First-principles data

Calculations on an ordered monolayer of the aminosilane C6H17NSi (O-H* + R-SiMe2(NMe2) → O-SiMe2R* + HNMe2, R = ethyl) on hydroxyl-terminated α-Al2O3(0001) (bridging OH, 15.3 nm⁻²) (2-molecule cell, 3.41 molecules/nm²) with r2SCAN+rVV10 on rev-vdW-DF2 geometries (remark: this kind of calculation missed its lab check; such changes were mostly too negative) yield a surface-dipole contribution to the work function change on coating (vacuum-level step, no band bending) of 0.56 eV.

Calculations on an ordered monolayer of the carboxylic acid C11H5F17O2 (R-COOH → RCOO* + ½ H2, R = 1H,1H,2H,2H-perfluorodecyl) on bare Cu(100) (3.16 molecules per nm², 1 per cell) with optB88-vdW on rev-vdW-DF2 geometries (remark: this kind of calculation missed its lab check; such changes were mostly too negative; noisy by about 0.05 eV) yield a work function shift relative to the uncoated surface of 0.62 eV.